Simulation summary

Ta2VGa2 [P4/mbm] by r2SCAN → N(E$_{F}$) 0.38 per eV per atom
rhombohedral PaHCl [R$\bar{3}$m, rhombohedral] by r2SCAN+rVV10 → N(E$_{F}$) 0.63 per eV per atom
monoclinic Mg-Zn compound Mg$_{6}$Zn$_{5}$ [C2/m, monoclinic] by r2SCAN → N(E$_{F}$) 0.31 per eV per atom
monoclinic titanium molybdenum gallium carbide Ti$_{4}$Mo$_{2}$Ga$_{3}$C$_{3}$ [C2/c, monoclinic] by r2SCAN → N(E$_{F}$) 0.33 per eV per atom
BaVTe3 [Cmc21] by r2SCAN+rVV10 → N(E$_{F}$) 0.30 per eV per atom
orthorhombic lithium strontium antimonide Li$_{4}$Sr$_{3}$Sb$_{4}$ [Immm, orthorhombic] by r2SCAN+rVV10 → N(E$_{F}$) 0.096 per eV per atom
orthorhombic La-Ag-Zn compound La$_{3}$Ag$_{2}$Zn$_{3}$ [Cmcm, orthorhombic] by r2SCAN → N(E$_{F}$) 0.97 per eV per atom
rhombohedral ytterbium indium phosphide YbIn$_{2}$P$_{2}$ [R$\bar{3}$m, rhombohedral] by r2SCAN → N(E$_{F}$) 0.064 per eV per atom